We ran MEAM (force field) on the Co₂Pt (110) surface (I4/mmm) (9.3 Å thick film) and found that its surface formation energy is 2.29 J/m^2. When neutral Cᵢ in Sc₅SbTe₄ (I4/m) (30-site supercell, all Δμ = 0 relative to the elemental phases) is calculated with r²SCAN, the formation energy E_f is 1.58 eV.